When Lu2ScTiO6 (I4/m) is calculated with PBE, the density of states at the Fermi level is 0.463 states/eV per atom, the spin polarisation near the Fermi level is 81.91 % and the largest spin moment on one atom is 0.427 μB.

We ran LAK on ordered Nb0.5Ta0.5 (Cmmm) and found that its density of states at the Fermi level is 1.394 states/eV per atom and its mean Fermi velocity is 5.317 10⁵ m/s.

When NiZnGa2 (P-3m1) is calculated with PBEsol, the density of states at the Fermi level is 0.516 states/eV per atom and the mean Fermi velocity is 7.741 10⁵ m/s.

When LiVSe2 (R-3m) (under 6 GPa pressure) is calculated with r2SCAN, the density of states at the Fermi level is 0.455 states/eV per atom, the mean Fermi velocity is 1.425 10⁵ m/s, the spin polarisation near the Fermi level is 100 % and the largest spin moment on one atom is 1.818 μB.

We ran vdW-DF-C09 on Cu3CoNi2P3 (Amm2) (ε_biax = -0.5% in the (010) plane) and found that its density of states at the Fermi level is 0.503 states/eV per atom, its energy relative to the unstrained cell is 0.356 meV/atom and its mean in-plane stress, positive in tension is -1.107 GPa.

When Pd2BiAs (P-6m2) is calculated with LAK (remark: doubtful: it relaxed to a cell whose proportions differ from the given one's by over 8%), the density of states at the Fermi level is 0.517 states/eV per atom and the mean Fermi velocity is 7.258 10⁵ m/s.

When TiZrGe (Cmcm) (-1.2% biaxial strain in the (001) plane) is calculated with RPBE, the density of states at the Fermi level is 1.304 states/eV per atom, the energy relative to the unstrained cell is 4.087 meV/atom and the mean in-plane stress, positive in tension is -2.967 GPa.

We ran optB88-vdW on NbMoS2Se2 (P3m1) and found that its density of states at the Fermi level is 0.527 states/eV per atom.

When MgCrO2 (R-3m) is calculated with r2SCAN (remark: not the ground state), the density of states at the Fermi level is 0.866 states/eV per atom, the mean Fermi velocity is 1.454 10⁵ m/s, the spin polarisation near the Fermi level is 84.14 % and the largest spin moment on one atom is 3.082 μB.

When Ni2AlAs (Pmn21) is calculated with PBEsol (remark: doubtful), the density of states at the Fermi level is 0.347 states/eV per atom.

When Sn4S2TeSe (Pm) (cell parameters taken from Ge4S2TeSe) is calculated with optB88-vdW, the density of states at the Fermi level is 0.034 states/eV per atom.

We ran PBE on BiAuNAs (R3m) (under 3 GPa pressure) and found that its density of states at the Fermi level is 0.663 states/eV per atom and its mean Fermi velocity is 3.732 10⁵ m/s.